Calculated properties

r²SCAN gives Mn3Te4 (#12) a cell volume per atom of 26 Å³/atom.